{"compound": "HfLi2Zn3", "space_group": "No. 123", "method": "r2SCAN", "volumetric mass density [g cm⁻³]": 6.979, "⟨dNN⟩ [angstrom]": 2.681, "lattice constant a [angstrom]": 3.044, "unit-cell parameter c [angstrom]": 9.976, "mean distance between the lithium site and the 14 closest atoms [angstrom]": 2.851}
{"compound": "Ge4PdPt3Ti4", "space_group": "No. 215", "method": "r2SCAN", "volumetric mass density [g cm⁻³]": 9.298, "⟨dNN⟩ [angstrom]": 2.566, "lattice constant a [angstrom]": 5.940, "average nearest-neighbor distance around Pt (CN = 8) [angstrom]": 2.575, "average nearest-neighbor distance around Pd (CN = 8) [angstrom]": 2.565}